DFT results

TbY2AuZn2 in P-3m1 by MACE-MPA-0 (machine-learned potential) → bulk modulus 64 GPa
ScTiAg4Al2 in P4/mmm by PET-OMat-S (machine-learned potential) → bulk modulus 102 GPa
monoclinic BaSrBiSbO6 in Cm, No. 8 by MACE-MPA-0 (machine-learned potential) (remark: doubtful: the cell is unstable against strain in DFT) → bulk modulus 118 GPa
cubic Cu4SnBi in F-43m, No. 216 by GGA-PBEsol → bulk modulus 109 GPa